First-principles data

| Crystal | Space group | Case | Theory | Remark | Maximum zone-center phonon frequency (no LO-TO splitting) [cm⁻¹] |
|---|---|---|---|---|---|
| C | - | free-standing 2D crystal, +3.2% biaxial strain in its plane | DFT-PBE | without LO-TO splitting | 1384 |
| GaBPSb | P3m1 | - | PET-MAD-S 1.6 (machine-learned potential) | without LO-TO splitting | 674 |
| ordered PbS0.5Se0.5 | P4/nmm | +0.75% shear strain between [100] and [001] | rVV10 | without LO-TO splitting | 177 |
| CdCoF4 | Cmmm | - | vdW-DF-cx | without LO-TO splitting | 483 |
| ordered Ga0.5Al0.5P | R3m | +3.6% shear strain between [0001] and [1-100] | GFN1-xTB (tight binding) | without LO-TO splitting | 395 |
| ordered Sc0.75Al0.25N | P4/mmm | -2.4% uniaxial strain along [110] | PET-OMAD-S+D3(BJ) (machine-learned potential) | without LO-TO splitting | 763 |
| MoSi2-type Au2Al | I4/mmm | -3% uniaxial strain along [001] | PET-OMat-S (machine-learned potential) | without LO-TO splitting | 175 |
| CuTe | - | free-standing 2D crystal, +1.5% biaxial strain in its plane | PET-OMat-S (machine-learned potential) | without LO-TO splitting | 186 |